Computed values

Crystal, System, Theory, Remark, Result
vacant O site near the boundary between non-crystalline HfO2 and non-crystalline InGaZnO4, "site with 1 Ga, 2 In and 1 Zn neighbors in amorphous InGaZnO4, 2.4 Å away from interface 1", HSE06, one site in one model; one charge is only metastable; the glass itself may hold the carrier; includes a wider rearrangement of the stack; not converged with the cell's size; a lower structure may be missing; this method missed its lab check; includes rebonding, energy of the vertical +1 → +2 charge transition level measured from the valence band edge of amorphous InGaZnO4 1.51 eV; ionic relaxation energy in charge state +2 after a vertical transition from charge state +1 2.07 eV; mass-weighted displacement ΔQ between charge states +2 and +1 25.7 amu^½ Å
vacant O site near the boundary between non-crystalline Al2O3 and non-crystalline InGaZnO4, "z = 4.3 Å into a-Al2O3 (z = 0 at interface 1), bonding neighbors: 4 Al", HSE06, one site in one model; one charge is only metastable; this method missed its lab check; includes rebonding, energy of the vertical 0 → +1 charge transition level measured from the valence band edge of amorphous InGaZnO4 2.73 eV; ionic relaxation energy in charge state +1 after a vertical transition from charge state 0 1.28 eV; mass-weighted displacement ΔQ between charge states +1 and 0 4.0 amu^½ Å
"H_i near the amorphous SiO2/amorphous InGaZnO4 interface, model 2", "site in a-InGaZnO4 at 3.5 Å from interface no. 2, bound to 1 O in the +1 state and to 1 Ga plus 1 In in the -1 state", HSE06, one site in one model; a metastable level; the glass itself may hold the carrier; not converged with the cell's size; a charge may be bound only by the small cell; this method missed its lab check, energy of the vertical 0 → -1 charge transition level measured from the valence band edge of amorphous InGaZnO4 1.99 eV; ionic relaxation energy in charge state -1 after a vertical transition from charge state 0 1.28 eV; energy of the vertical -1 → 0 charge transition level measured from the valence band edge of amorphous InGaZnO4 0.11 eV; ionic relaxation energy in charge state 0 after a vertical transition from charge state -1 0.61 eV; mass-weighted displacement ΔQ between charge states 0 and -1 4.8 amu^½ Å